Crystal & Symmetry & System & Theory & Remark & Result \\
\hline
calcium- and silicon-codoped wurtzite GaN, with 16.7% and 16.7% of cation sites occupied, respectively & - & 0 GPa, Ga32Ca8Si8N48 quasirandom supercell, single configuration & HSE06 on r2SCAN+rVV10 geometries & this method missed its lab check & theoretical band gap (counting any defect levels) 2.65 eV \\
clean Ru(0001) surface & - & (ethylcyclopentadienyl)(pyrrolyl)ruthenium adsorbed on a full inhibitor layer of butanethiol (bound by BuSH → C4H9S* + ½ H2; 5.7 per nm²), less one molecule per cell,, simulation cell cross-section 1.57 nm² & transition-state theory on rev-vdW-DF2//r2SCAN+rVV10 & not checked against measurements; with estimated vibrations & log10 of the rate constant of molecular desorption in s⁻¹ (150 °C) 12.5 \\
monoclinic HfO2 & P21/c & Sr on Hf's site next to interstitial H, net spin 1 μB at charge +2 and 0 μB at charge +1, in a metastable form at charge +1 & HSE06 & such values missed their lab check & effective phonon energy (charge +2, along the +2/+1 configuration coordinate) 25 meV; relaxation energy (charge +1, from the geometry of charge +2) 1.41 eV; Huang Rhys factor (charge +1, from the geometry of charge +2) 42; effective phonon energy (charge +1, along the +2/+1 configuration coordinate) 29 meV; emission width at 0 K (electron capture at charge +2) 0.56 eV \\
bimolecular gas-phase exchange MoF5 + BH3 → MoHF4 + BH2F & - & - & transition-state theory with Eckart tunneling on r2SCAN-D4//ωB97X-D3(BJ) & not checked against measurements; in ωB97M-V at 300 °C it's limited by collisions, so only an upper bound; overstated, as the saddle lies below the reactants & log10 of the rate constant in cm³ molecule⁻¹ s⁻¹ (100 °C, high-pressure limit) -9.2; log10 of the rate constant in cm³ molecule⁻¹ s⁻¹ (200 °C, high-pressure limit) -9.2; log10 of the rate constant in cm³ molecule⁻¹ s⁻¹ (300 °C, high-pressure limit) -9.2; log10 of the rate constant in cm³ molecule⁻¹ s⁻¹ (400 °C, high-pressure limit) -9.3 \\
the reaction N2O* → NO* + N* on Ir(111) & - & - & harmonic transition-state theory on optB88-vdW//rev-vdW-DF2 & the same calculation in rev-vdW-DF2 missed its lab check on barriers & log10 of the forward rate constant in s⁻¹ (200 °C) 9.2; log10 of the forward rate constant in s⁻¹ (300 °C) 9.9; log10 of the forward rate constant in s⁻¹ (400 °C) 10.4; log10 of the backward rate constant in s⁻¹ (300 °C, per site at unit coverages) -0.6; log10 of the reaction probability per collision from the gas (300 °C) -1.3 \\
Mo(110)-(2×1) with 0.5 ML of O in threefold hollow sites & - & O atom (in CH3O3S; bonded to S, and to 2 Mo of the surface) of reacted MeSO3H (split into CH3O3S (on Mo) and H (on O)), adsorbate coverage of 0.89 per nm² & RPBE ΔSCF on r2SCAN+rVV10 geometries & not checked against measurements; other products may be lower & core-level O 1s binding-energy shift (relative to O bonded to S in gaseous MeSO3H, after adding the adsorbate-free surface's work function) -0.91 eV \\
dissociative ionization of gas-phase MnS2 by electron impact to give MnS⁺ + S + 2e⁻ & - & - & PBE0-D3(BJ)//ωB97X-D3(BJ) & not checked against measurements & thermochemical threshold energy at 0 K 10.99 eV \\
β-Si3N4(0001) surface terminated with 6.0 OH nm⁻² and 6.0 NH nm⁻² & - & reaction N-H* + HfCl4 → N-HfCl3* + HCl, 1.50 nm² supercell, gas pressure 10 Pa & transition-state theory on rev-vdW-DF2//r2SCAN+rVV10 & this method missed its lab check on sticking probabilities; a higher saddle may lie on the way; a lower path may exist; includes a surface proton's move; other bonds change too; the slab has a lower form; with estimated vibrations & log10 of the net rate per site in s⁻¹, ignoring competing reactions (150 °C) -17.1; log10 of the net rate per site in s⁻¹, ignoring competing reactions (250 °C) -13.5; log10 of the net rate per site in s⁻¹, ignoring competing reactions (350 °C) -11.5; log10 of the net rate per site in s⁻¹, ignoring competing reactions (450 °C) -10.0 \\
gaseous RuI2(CO)3 & - & name: tricarbonyldiiodoruthenium & ωB97X-D3(BJ) & - & zero-point energy 0.742 eV \\
Cu & Fm-3m & Ru-B pair (Ru on Cu's site and interstitial B), 108-site supercell, 1.91 Å apart, sharing 4 host neighbours, B beside 5 Cu & r2SCAN & not checked against measurements; the lone B has another site of nearly the same energy & binding energy (positive if they attract) 0.862 eV \\
As2Se3 & C2/m & O on Se's site, on the 4i site with 3 As neighbours at a mean 2.64 Å, with the pure elements as reservoirs & rev-vdW-DF2 with HSE06 band edges & a lower state may be missing; not checked against measurements & formation energy with Fermi level in mid gap -1.09 eV; most stable charge with Fermi level in mid gap 0.00 e \\
Sb-doped tetragonal (P42/nmc) Hf0.5Zr0.5O2 with Sb on 18.8% of cation sites and compensating vacancies on 4.69% of O sites & - & 0 GPa, Hf13Zr13Sb6O61 quasirandom supercell, single configuration & PBEsol & the same calculation in r2SCAN+rVV10 missed its lab check; the tetragonal cell is distorted, and is tetragonal only on average; the cell is held, and may deform if free & mean static permittivity (at fixed strain) 51.9; lowest principal static permittivity (at fixed strain) 34.7; middle principal static permittivity (at fixed strain) 42.3; highest principal static permittivity (at fixed strain) 78.8 \\
gaseous Al(tBu)2 & - & name: bis(tert-butyl)aluminium & binary-encounter-Bethe (BEB) theory on Hartree-Fock orbitals with an ωB97M-V threshold & not checked against measurements & peak total electron-impact ionization cross section 25.1 Å²; electron energy at the peak of the ionization cross section 70 eV \\
Ti-doped polar orthorhombic Hf0.5Zr0.5O2 (Pca2₁) with Ti on 12.5% of cation sites & - & zero external stress, one Hf14Zr14Ti4O64 SQS supercell, one domain, index 1 for the long axis and 3 for the polar axis, pointing along P relative to fluorite & PBEsol & not checked against measurements & piezoelectric constant e31 -3.21 C/m²; piezoelectric constant e32 -2.37 C/m²; piezoelectric constant e15 -0.54 C/m²; piezoelectric constant e24 0.76 C/m² \\
diamond cubic Si & Fd-3m & Ir on Si's site, charge +1, no free-carrier scattering, 1e20 defects/cm³ & r2SCAN + T-matrix and Boltzmann transport & this method missed its lab check on dopants that give free carriers & mean phonon-defect scattering rate from the force-constant change alone (1 THz) 0.031 ns⁻¹; mean phonon-defect scattering rate from the force-constant change alone (1.5 THz) 0.15 ns⁻¹; mean phonon-defect scattering rate from the force-constant change alone (2 THz) 0.44 ns⁻¹; mean phonon-defect scattering rate from the force-constant change alone (3 THz) 2.7 ns⁻¹; mean phonon-defect scattering rate from the force-constant change alone (4 THz) 18 ns⁻¹; mean phonon-defect scattering rate from the force-constant change alone (6 THz) 53 ns⁻¹ \\
molecular O2 interstitial defect in low-density a-InGaZnO4 (5.53 g/cc) & - & void-adjacent site whose q = 0 configuration is triplet O2 with neither O metal-bound & HSE06 & a learned potential made the glass; not checked against measurements, and a related check on crystals missed; one site in one model & transition level below conduction band (0/-2) 0.00 eV; transition level below conduction band (0/-1) 0.18 eV; transition level below conduction band (-1/-2) -0.18 eV \\
the aqueous cleavage of the Si-C bond of SiF3-CH3 (a cluster model of a low-k organosilicate) by HF & - & 2 further explicit waters, etchant at 1 mol/L, associative path & LC-ωPBE-D3(BJ)/SMD//B3LYP-D4 & this method missed its lab check & Gibbs energy of the reactant complex relative to the separated reactants (25 °C) 33.2 kJ/mol; Gibbs energy of the first transition state relative to the separated reactants (Si-F forms and H transfer, 25 °C) 45.8 kJ/mol; Gibbs energy of the intermediate relative to the separated reactants (adduct, 25 °C) 39.7 kJ/mol; Gibbs energy of the second transition state relative to the separated reactants (Si-O forms, Si-C breaks and 2 H transfers, 25 °C) 144.6 kJ/mol; Gibbs energy of the product complex relative to the separated reactants (25 °C) -60.1 kJ/mol \\
one Cu adatom on strained Ta(110) (εxx = εyy = +3%) & - & - & RPBE & not checked against measurements & hopping diffusion barrier in the easiest direction 0.297 eV \\
In2O3 (amorphous) & - & O atom (bonded to 4 In; to 3 In without the defect; 2.50 Å from the defect) at interstitial H (charge -1; as H on metal; nearest metals In at 1.8 Å, In at 2.0 Å, In at 2.8 Å, In at 3.2 Å and In at 3.3 Å) & r2SCAN & not checked against measurements; a learned potential made the glass; usually not the lowest form at this charge; without the cell's charged background, about 0.2 eV higher per unit of positive charge; with the core hole its sign may differ & initial-state O 1s binding-energy shift (relative to its element's mean in the defect-free film) 0.00 eV; initial-state O 1s binding-energy shift (relative to the same atom without the defect) 0.06 eV \\
C-type Y2O3 & - & Mg-for-Y substitution, Wyckoff position 24d, coordinated by 6 O at an average distance of 2.28 Å & DD-RSH-CAM & this method missed its lab check & highest stable charge 3 e; lowest stable charge -1 e \\
bare W(110) & - & C atom (in C2H6Si; bonded to 3 H and Si, and to W of the surface) of the adsorbed product of the step SiMe3* → SiMe2* + Me* (earlier: SiMe3(NMe2) dissociates at its bond to NMe2), coverage 0.88 per nm² & RPBE ΔSCF on r2SCAN+rVV10 geometries & its lab check passed, but had no case like this; the product may have lower forms & core-level C 1s binding energy (from the Fermi level, calibrated to one measured line) 283.99 eV \\
unpassivated, adsorbate-free Si(001) surface, 2×1 & - & reaction PH3(g) → PH2* + H* (dissociative adsorption; PH2 goes to the Si atom and H to the C atom) at the two atoms of one dimer (bare Si and bare C), periodic surface cell, 2.36 nm² & transition-state theory on rev-vdW-DF2//r2SCAN+rVV10 & r2SCAN+rVV10 missed its lab check on barriers; the adsorbed state is at another site & log10 of the rate constant of crossing the barrier in s⁻¹ (from the adsorbed state, 400 °C) 5.9; log10 of the rate constant of crossing the barrier in s⁻¹ (from the adsorbed state, 600 °C) 7.5; log10 of the rate constant of crossing the barrier in s⁻¹ (from the adsorbed state, 800 °C) 8.5; log10 of the rate constant of crossing the barrier in s⁻¹ (from the adsorbed state, 1000 °C) 9.1 \\
a-SiO2 with a surface OH coverage of 4.1 per nm² & - & W(CO)6 adsorbed on a full inhibitor layer of (dimethylamino)trimethylsilane (bound by SiMe3(NMe2) + H* → SiC3H9* + C2H7N; 2.8 per nm²), less one molecule per cell,, simulation cell cross-section 1.45 nm² & HSE06-D3(BJ)//r2SCAN+rVV10 & not checked against measurements; one patch of a glass that a learned potential made; the slab has a lower form & molecular adsorption energy (negative if bound) -0.71 eV \\
all-amorphous La2O3/HfO2 layer stack & - & the stack's interface 1 & r2SCAN & one small model of the interface; the same calculation in HSE06 missed its lab check & valence band offset (VBM of amorphous La2O3 less that of amorphous HfO2) 0.57 eV; conduction band offset (CBM of amorphous HfO2 less that of amorphous La2O3) 0.15 eV \\
H interstitial in an amorphous In-Zn mixed oxide (In:Zn = 1:3 by moles of metal) & - & model 4 (153 atoms/cell), Fermi level at EC, reservoir ½H2 & DD-PBE0 & a learned potential made the glass; not checked against measurements & formation energy at the most stable site (charge +1) -0.63 eV; formation energy at the most stable site (charge -1, counting only the hydride at -1) 0.76 eV \\
amorphous Ga-Zn oxide (Ga:Zn = 5:1) & - & O atom (neighbours Ga at 1.81 Å (which has 4 O), Ga at 1.85 Å (4 O), Zn at 1.99 Å (4 O)), defect-free, quenched sample 2 & LAK ΔSCF on r2SCAN geometries & not checked against measurements; a learned potential made the glass & core-level O 1s binding-energy shift (relative to its element's mean in the defect-free film) 0.16 eV \\
gas-phase ligand exchange Ni(EtCp)2 + AlH3 → NiH(EtCp) + AlH2(EtCp) & - & - & PBE0-D3(BJ)//ωB97X-D3(BJ) & not checked against measurements & reaction enthalpy at 298 K 72.1 kJ/mol \\
SiON wet-etch step in which HF cleaves the Si-O bond of the model cluster Si(NH2)2(OH)-OSiH3 in water & - & with 3 extra explicit water molecules and 1 M etchant, via an associative route & PBE0-D3(BJ)/SMD//B3LYP-D4 & this method missed its lab check; the change with temperature is unreliable; probably overstates the barrier, as another protonated group would leave first & log10 of the Eyring rate per bond in s⁻¹ (80 °C, 1 mol/L of etchant) 2.9 \\
isolated slab with 6 metal-atom layers built from bulk P21/c ZrO2 in the (100) orientation & - & εxx = εyy = +3%, clean slab & r2SCAN+rVV10 & not checked against measurements & effective coordination number in cation layer 1 (counted from the surface, mean of both faces) 4.9; effective coordination number in cation layer 2 (counted from the surface, mean of both faces) 6.5; effective coordination number in cation layer 3 (counted from the surface, mean of both faces) 6.5 \\
one Na atom on a free-standing 1H-TaS2 monolayer with a top-bottom S vacancy pair at the closest possible separation & - & - & rev-vdW-DF2 & the same calculation in r2SCAN+rVV10 missed its lab check & binding energy (at its deepest site, against the free atom, positive if bound) 2.63 eV; energy relative to the free atom (at the transition state for passing through) 0.62 eV; energy relative to bulk Na (at its deepest site) -1.61 eV; energy relative to bulk Na (at the transition state for passing through) 1.63 eV; energy relative to an adatom on the pristine sheet (at its deepest site) 0.39 eV; energy relative to an adatom on the pristine sheet (at the transition state for passing through) 3.64 eV \\
the reaction Ti(C2H5)Br3* → TiBr3* + C2H5* on Al-terminated Al3Ti(110) & - & - & harmonic transition-state theory on optB88-vdW//rev-vdW-DF2 & the same calculation in rev-vdW-DF2 missed its lab check on barriers & log10 of the forward rate constant in s⁻¹ (200 °C) 8.1; log10 of the forward rate constant in s⁻¹ (300 °C) 9.1; log10 of the forward rate constant in s⁻¹ (400 °C) 9.8 \\
AlN(0001) slab in which three of every four top aluminum atoms carry NH2 and the fourth carries NH3 & - & reaction N-H* + Mo(MeCp)(CO)2(NO) → N-Mo(CO)2(NO)* + MeCpH (Mo(MeCp)(CO)2(NO) = dicarbonyl(methylcyclopentadienyl)(nitrosyl)molybdenum), 1.00 nm² supercell, gas pressure 10 Pa & transition-state theory on HSE06-D3(BJ)//r2SCAN+rVV10 & r2SCAN+rVV10 missed its lab check on sticking probabilities; a higher saddle may lie on the way; the polar slab has an unscreened field; with estimated vibrations & log10 of the net rate per site in s⁻¹, ignoring competing reactions (150 °C) -27.8; log10 of the net rate per site in s⁻¹, ignoring competing reactions (250 °C) -22.7; log10 of the net rate per site in s⁻¹, ignoring competing reactions (350 °C) -19.2; log10 of the net rate per site in s⁻¹, ignoring competing reactions (450 °C) -16.6 \\